Simulation summary

NH$_4$CsCl$_2$ (space group I4$_1$/amd); DFT-r2SCAN; chlorine 3p occupation number per atom: 5.8; chlorine 3p band centre (filled states only, valence band top at zero): -0.40 eV